Calculated properties

formula  case  theory  remark  result
a-CaMgSi₂O₆  reaction Si-O + HF → Si-F + H-O of one molecule with one Si-O bond, at one 1.6 Å bond between the attacked Si (bonded to 4 O) and the leaving O (bonded to 1 Si and 2 Ca, at 94° and 134° to the bond), selected for its low transition state  rev-vdW-DF2 on r2SCAN+rVV10 geometries  not checked against measurements; a learned potential made the glass; other bonds change too; the search is unsure in glasses with a metal  energy of the molecule beside the bond before it reacts (relative to the free gas and the empty glass) -0.79 eV
gas-phase dissociative ionization e⁻ + SnH2(NMe2)2 → SnH2(NMe2) + NMe2⁺ (rearranged) + 2 e⁻  -  PBE0-D3(BJ)//ωB97X-D3(BJ)  not checked against measurements  thermochemical threshold energy at 0 K 8.17 eV